{"compound": "gas-phase formation of WBr4Cl and SiBrCl3 from WBr5 and SiCl4 via ligand exchange", "method": "transition-state theory with Eckart tunneling on PBE0-D3(BJ)//ωB97X-D3(BJ)", "remark": "not checked against measurements; strong spin-orbit coupling is left out", "log10 of the bimolecular rate constant in cm³/(molecule·s) at 100 °C (high-pressure limit)": -27.1, "log10 of the bimolecular rate constant in cm³/(molecule·s) at 200 °C (high-pressure limit)": -24.7, "log10 of the bimolecular rate constant in cm³/(molecule·s) at 300 °C (high-pressure limit)": -23.1, "log10 of the bimolecular rate constant in cm³/(molecule·s) at 400 °C (high-pressure limit)": -22.0}
{"compound": "the gas-phase protolysis BH2CH3 + H2 → BH3 + CH4", "method": "transition-state theory with Eckart tunneling on CCSD(T)//ωB97X-D3(BJ)", "remark": "the same calculation in ωB97M-V missed its lab check on rates", "log10 of the bimolecular rate constant in cm³/(molecule·s) at 100 °C (high-pressure limit)": -23.9, "log10 of the bimolecular rate constant in cm³/(molecule·s) at 200 °C (high-pressure limit)": -21.6, "log10 of the bimolecular rate constant in cm³/(molecule·s) at 300 °C (high-pressure limit)": -20.0, "log10 of the bimolecular rate constant in cm³/(molecule·s) at 400 °C (high-pressure limit)": -18.9}